Simulation summary

compound & symmetry & system & theory & result \\
\hline
HfSnS2Se2 & Cm & -4.5% strain along the [001] axis, no transverse cell relaxation & r2SCAN+D3(BJ) & average nearest-neighbor distance 2.565 Å; shortest Sn–X distance (X in the first shell) 2.595 Å; maximum distance from Sn to its first-shell neighbors 2.647 Å \\
famatinite-type Cu3AsSe4 & - & under +3% shear between [110] and [001] & DFT (r2SCAN) & average nearest-neighbor distance 2.387 Å; shortest Se–X distance (X in the first shell) 2.375 Å; maximum distance from Se to its first-shell neighbors 2.479 Å \\
V2SSeTe2 & R3m & at the lattice parameters of Zr2SSeTe2 & rVV10 & average nearest-neighbor distance 2.658 Å; V-site bond distance averaged over the first neighbor shell 2.652 Å \\
InAl3AsBi3 & Amm2 & at the lattice parameters of InAl3AsSb3 & DFT (r2SCAN) & average nearest-neighbor distance 2.579 Å; ⟨d⟩ from the Bi site to its 4 NNs 2.704 Å \\
GdGa3O6 & R3 & +2.4% strain along the [0001] axis, no transverse cell relaxation & DFT (PBEsol) & average nearest-neighbor distance 1.979 Å; shortest O–X distance (X in the first shell) 1.931 Å; maximum distance from O to its first-shell neighbors 2.208 Å \\
GaBP2 & P3m1 & +2.4% biaxial strain in the (10-10) plane, other dimensions held & DFT (r2SCAN) & average nearest-neighbor distance 2.107 Å; shortest P–X distance (X in the first shell) 2.015 Å; maximum distance from P to its first-shell neighbors 2.402 Å \\
HfNbRuZn & I4/mmm & +3.38% shear strain between [001] and [110] & DFT (r2SCAN) & average nearest-neighbor distance 2.730 Å; shortest Ru–X distance (X in the first shell) 2.703 Å; maximum distance from Ru to its first-shell neighbors 2.801 Å \\
MoRu2 & C2/c & at the lattice parameters of MoNi2 & DFT (PBEsol) & average nearest-neighbor distance 2.530 Å; ⟨d⟩ from the Ru site to its 12 NNs 2.564 Å \\